According to r2SCAN+rVV10, the band of the umbrella of CH3 bonded to O (2 modes per cell) at the reacting site after the step N-H* + Si(nPr)(OMe)3 → N-Si(nPr)(OMe)2* + MeOH on β-Si$_3$N$_4$(0001) with 6.0 NH$_2$/nm² and 6.0 NH/nm² (1.5 nm² surface cell) (remark: such values missed their lab check in r2SCAN+rVV10; the product may have lower forms) has a lowest harmonic normal-mode frequency within the band of 1464 cm-1 and a harmonic wave number of the uppermost mode in the band of 1470 cm-1.
According to r2SCAN+rVV10, the band of the bend of OH bonded to two Al and Ru (the 3rd highest in wavenumber of 3 such; 2 modes per cell) at the reacting site after the step O-H* + Ru(EtCp)2 → O-Ru(EtCp)* + EtCpH on hydroxylated α-Al2O3(0001), with 15.3 bridging OH per nm² (1.4 nm² cell) (remark: such values missed their lab check in r2SCAN+rVV10; the product may have lower forms) has a lowest harmonic normal-mode frequency within the band of 890 cm-1, a harmonic wave number of the uppermost mode in the band of 900 cm-1, a harmonic vibrational frequency for an electric field normal to the surface of 896 cm-1 and an IR frequency in the harmonic approximation, with the E-field along the surface of 890 cm-1.
At the r2SCAN+rVV10 level, the band of the umbrella of CH3 bonded to N (mixed with the antisymmetric deformation of CH3 bonded to N; 7 modes per cell) at the reacting site after the step Hf(NMe2)4 → Hf(NMe2)3* + NMe2* on ruthenium(0001) carrying a quarter monolayer of oxygen in hcp hollows, (2×2) (1.0 nm² surface cell) (remark: such values missed their lab check in r2SCAN+rVV10; the product may have lower forms) shows a lowest harmonic normal-mode frequency within the band of 1409 cm-1 and a harmonic wave number of the uppermost mode in the band of 1439 cm-1.
According to r2SCAN+rVV10, the band of the Si-O stretch of OH bonded to Si (mixed with the motion of the slab's own bonds; the lower in wavenumber of 2 such; 4 modes per cell) at the reacting site before the step O-H* + SiMe3(NMe2) → O-SiMe2(NMe2)* + CH4 on amorphous SiO$_2$ with 4.1 OH/nm² (1.5 nm² surface cell) (remark: such values missed their lab check in r2SCAN+rVV10; one small patch, and a learned potential made the glass) has a lowest harmonic normal-mode frequency within the band of 917 cm-1, a harmonic wave number of the uppermost mode in the band of 998 cm-1, a harmonic vibrational frequency for an electric field normal to the surface of 992 cm-1 and an IR frequency in the harmonic approximation, with the E-field along the surface of 952 cm-1.
According to r2SCAN+rVV10, the band of the bend of GeH bonded to three Ge (2 modes per cell) at the reacting site after the step AsH3(g) → AsH2* + H* (at the two atoms of one dimer (bare Ge and bare Ge)) on clean 2×1-reconstructed Ge(001) surface (2.6 nm² surface cell) (remark: the product may have lower forms) has a lowest harmonic normal-mode frequency within the band of 545 cm-1 and a harmonic wave number of the uppermost mode in the band of 562 cm-1.
At the r2SCAN+rVV10 level, the band of the antisymmetric deformation of CH3 bonded to Ir (mixed with the umbrella of CH3 bonded to N; antisymmetric deformation of CH3 bonded to Si; 2 modes per cell) at the reacting site after the step SiMe3* → SiMe2* + Me* (earlier: SiMe3(NMe2) dissociates at its bond to NMe2) on bare Ir(111) (1.0 nm² cell) (remark: such values missed their lab check in r2SCAN+rVV10; the product may have lower forms) shows a lowest harmonic normal-mode frequency within the band of 1423 cm-1 and a harmonic wave number of the uppermost mode in the band of 1432 cm-1.
At the r2SCAN+rVV10 level, the band of the C-C stretch of CH3 bonded to C (mixed with the rock of CH3 bonded to C; the higher in wavenumber of 2 such; 2 modes per cell) at the reacting site after the step AsH2C(CH3)3(g) → AsHC(CH3)3* + H* (at two bonded surface atoms (bare Al and bare As)) on clean (110)-oriented AlAs (1.4 nm² surface cell) (remark: the product may have lower forms) shows a lowest harmonic normal-mode frequency within the band of 1226 cm-1 and a harmonic wave number of the uppermost mode in the band of 1236 cm-1.